Computed values

At the r2SCAN level, orthorhombic NiRhCr5V in Pmm2, no. 25 (remark: doubtful) shows a total magnetic moment per atom of 0.45 Bohr magnetons per atom.

According to PBEsol+SOC, tetragonal PaAsSe in P4/nmm, no. 129 (remark: doubtful) has a total magnetic moment per atom of 0.04 Bohr magnetons per atom.